{"formula": "a 2-atom Zn cluster on Si(100)-(2×1), with one H on each dimer atom", "case": "lowest heaped or upright form", "xc": "r2SCAN+rVV10", "shortest intracluster Zn–Zn distance [Å]": 2.65, "shortest bond length to surface Si [Å]": 2.82, "sum of the Bader charges of the cluster atoms [e]": 0.16, "cluster net spin magnetic moment from Hirshfeld analysis [μB]": 0.0, "cluster–support adhesion energy, E_adh (gas-phase cluster fixed in the adsorbed geometry as reference, positive for binding) [eV]": 0.61}
{"formula": "adsorbed zinc cluster of 5 atoms on clean GaAs(110)", "case": "most stable flat-lying geometry", "xc": "r2SCAN+rVV10", "remark": "the flat form isn't level", "shortest intracluster Zn–Zn distance [Å]": 2.37, "shortest bond length to surface Ga [Å]": 2.42, "sum of the Bader charges of the cluster atoms [e]": 0.84, "cluster net spin magnetic moment from Hirshfeld analysis [μB]": 0.0, "cluster–support adhesion energy, E_adh (gas-phase cluster fixed in the adsorbed geometry as reference, positive for binding) [eV]": 4.92}